ordered In0.5Ga0.5As0.5P0.5 (P1)
functional: BEEF-vdW
calculated band gap: 0.25 eV

Co2NiGe2 (P-6m2), (11-20) face, 7.7 Å film
functional: DFT (LDA)
remark: not the ground state
calculated band gap: 0.00 eV

InSbTe3 (Pnma), 2D form, 2 layers
functional: BEEF-vdW
calculated band gap: 0.57 eV

Al2Ti (P63/mmc), (10-10) face, 8.8 Å film
functional: DFT (r2SCAN)
calculated band gap: 0.00 eV